Simulation summary

[r2SCAN + Boltzmann transport with a constant relaxation time] ReTaSi (Ima2), r2SCAN-relaxed structure, c < a < b (remark: this method missed its lab check on Hall coefficients for a constant mean free path): ordinary weak-field Hall coefficient at 295 K (negative if electron-like) (field along a) = 11.8 ×10⁻¹⁰ m³/C, ordinary weak-field Hall coefficient at 295 K (negative if electron-like) (field along b) = -14.9 ×10⁻¹⁰ m³/C, ordinary weak-field Hall coefficient at 295 K (negative if electron-like) (field along c) = 3.55 ×10⁻¹⁰ m³/C, ordinary weak-field Hall coefficient at 295 K (negative if electron-like) (averaged over directions) = 0.161 ×10⁻¹⁰ m³/C
[r2SCAN-D4//ωB97X-D3(BJ)] dissociative attachment process e + WF₃Cl₂ → F + WF₂Cl₂⁻ in the gas phase (remark: not checked against measurements): thermochemical threshold energy at 0 K = 2.72 eV